When zinc diffusion via vacancies in ZrN (space group No. 225) (substitutional on the N site, paired with V_N) is calculated with r2SCAN meta-GGA (remark: not checked against measurements; activation energies built on it missed their lab check), the migration barrier (in all three dimensions) is 3.13 eV and the top of the highest hop in which the guest moves (above the lowest guest-vacancy pair) is 3.09 eV. We ran optB86b-vdW on r2SCAN geometries on platinum diffusion via vacancies in TiSi2 (space group No. 70) (substitutional on the Si site, paired with V_Si, lattice parameters a < b < c) (remark: not checked against measurements; an upper bound; activation energies built on it missed their lab check) and found that its migration barrier (along [1-10]) is 1.13 eV, its upper bound on the migration barrier (in all three dimensions) is 1.22 eV and its top of the highest hop in which the guest moves (above the lowest guest-vacancy pair) is 0.77 eV. When Nb migration by the vacancy mechanism in Mo (space group Im-3m) (on Mo's site, paired with a vacancy of Mo) is calculated with RPBE on r2SCAN geometries (remark: not checked against measurements), the migration barrier (in all three dimensions) is 1.21 eV, the top of the highest hop in which the guest moves (above the lowest guest-vacancy pair) is 1.04 eV and the solute-vacancy binding energy (positive if they attract) is -0.02 eV. We ran RPBE on diffusion of silicon-site phosphorus via silicon vacancies in NiSi2 (space group No. 225) (path: the lowest for long-range travel) (remark: not checked against measurements) and found that its migration barrier is 1.27 eV, its migration volume (positive if pressure raises the barrier) is 2.5 Å³, its slope of the migration barrier with tensile biaxial strain in the (001) plane (minimum over orientations) is -41 meV/%, its slope of the migration barrier with tensile biaxial strain in the (001) plane (maximum over orientations) is 15 meV/%, its slope of the migration barrier with tensile strain under uniaxial stress along [100] (minimum over orientations) is -20 meV/% and its slope of the migration barrier with tensile strain under uniaxial stress along [100] (maximum over orientations) is 13 meV/%. When diffusion of the Al self-interstitial along the (211) twin boundary in θ-CuAl2 is calculated with r2SCAN meta-GGA (remark: not checked against measurements; the defect's lowest form includes an antisite, and might come apart; may depend on the cell's width), the migration barrier (along [01-1]) is 1.19 eV, the migration barrier (in the plane, perpendicular to [01-1]) is 1.23 eV, the migration barrier in the easiest direction minus the bulk's is 0.30 eV and the migration barrier in the easiest direction minus the bulk's, plus the segregation energy is -0.44 eV. We ran RPBE on a single Si vacancy at the mixed Si/Zr-terminated ZrSi(001) surface (CrB type) (ideal truncation of the bulk crystal) (remark: the same calculation in r2SCAN missed its lab check on pure metals' adatoms; may depend on the cell's size; this ideal face wouldn't be stable in equilibrium) and found that its migration barrier (along [100]) is 1.09 eV, its activation energy of diffusion, formation plus migration (along [100], stoichiometric crystal at 300 °C) is 2.71 eV, its migration barrier (across [100]) is 2.66 eV and its activation energy of diffusion, formation plus migration (across [100], stoichiometric crystal at 300 °C) is 4.28 eV. We ran r2SCAN meta-GGA on diffusion of aluminum-site magnesium via aluminum vacancies in wurtzite AlN (space group No. 186) (path: the lowest for long-range travel within one plane, charge -4) (remark: the pair may not be bound; not checked against measurements) and found that its migration barrier is 2.37 eV. We ran RPBE on r2SCAN geometries on molybdenum diffusion via vacancies in Ta2C (space group No. 164) (substitutional on the Ta site, paired with V_Ta) (remark: not checked against measurements; activation energies built on it missed their lab check) and found that its migration barrier (within the (001) plane) is 3.13 eV, its upper bound on the migration barrier (in all three dimensions) is 5.64 eV and its top of the highest hop in which the guest moves (above the lowest guest-vacancy pair) is 3.13 eV. We ran HSE06 hybrid DFT on Li_i diffusion in α-Al2O3 (path: the lowest for long-range travel within one plane, charge +1) (remark: not checked against measurements) and found that its migration barrier is 2.53 eV. When Mn migration by the interstitial mechanism in TaC (space group Fm-3m) is calculated with RPBE on r2SCAN geometries (remark: not checked against measurements), the migration barrier (in all three dimensions) is 1.63 eV and the solution energy at the highest saddle (against bulk Mn) is 7.49 eV. We ran RPBE on V_La at the Si-terminated (112) surface of ThSi2-type LaSi2 (ideal surface with the energetically preferred termination) (remark: the same calculation in r2SCAN missed its lab check on pure metals' adatoms; a lower path may exist; this ideal face wouldn't be stable in equilibrium) and found that its migration barrier (across [-110]) is 1.71 eV and its activation energy of diffusion, formation plus migration (across [-110], stoichiometric crystal at 300 °C) is 2.11 eV. We ran HSE06 on r2SCAN geometries on Cu_i diffusion in IrO2 (space group No. 136) (remark: not checked against measurements; a structure wasn't relaxed in its final electronic state; a hybrid on so coarse a k-mesh is unreliable in a metal) and found that its migration barrier (along [001]) is -0.03 eV. We ran HSE06 hybrid DFT on Ge_i diffusion in C (space group No. 227) (path: the lowest for long-range travel, charge 0) (remark: a change of spin could lower the barrier) and found that its migration barrier is 7.97 eV. We ran r2SCAN meta-GGA on Mg migration by the interstitial mechanism in rutile GeO2 (space group P42/mnm) (path: the lowest for long-range travel along one line, charge +2) (remark: not checked against measurements) and found that its migration barrier is 0.40 eV, its migration volume (positive if pressure raises the barrier) is 1.4 Å³, its slope of the migration barrier with tensile biaxial strain in the (001) plane is -47 meV/% and its slope of the migration barrier with tensile strain under uniaxial stress along [100] is -12 meV/%. We ran DFT (PBEsol) on diffusion of the interstitial O along the Σ3 (112)[1-10] symmetric tilt grain boundary in CsCl-type IrAl (remark: not checked against measurements) and found that its migration barrier (along [1-10]) is 1.38 eV, its migration barrier (along [11-1]) is 1.83 eV, its migration barrier in the easiest direction minus the bulk's is 1.09 eV and its migration barrier in the easiest direction minus the bulk's, plus the segregation energy is -0.74 eV. When the Zr adatom on Al-terminated D023 Al3Zr(103) (ideal surface with the energetically preferred termination) is calculated with RPBE (remark: the same calculation in r2SCAN missed its lab check on pure metals' adatoms; its lowest form is Zr on Al's site plus Al adatom; a lower path may exist; a lower form of the defect may exist; uses lower magnetic states in which it wasn't relaxed; this ideal face wouldn't be stable in equilibrium), the migration barrier (across [010]) is 1.78 eV, the activation energy of diffusion, formation plus migration (across [010], stoichiometric crystal at 300 °C) is 2.68 eV and the saddle-point energy relative to the unreconstructed defect (across [010]) is 1.74 eV.